{"formula": "single O vacancy in the near-interface region of an amorphous SiO2/(-201)-oriented β-Ga2O3 structure", "case": "3.8 Å into the β-Ga2O3 layer from interface 2, site with 3 gallium neighbours", "xc": "HISS", "remark": "one site in one model; shallow levels aren't counted", "favoured charge state q at E_F = E_VBM of β-Ga2O3 [e]": 2, "favoured charge state q at E_F = E_CBM of β-Ga2O3 [e]": 0.00}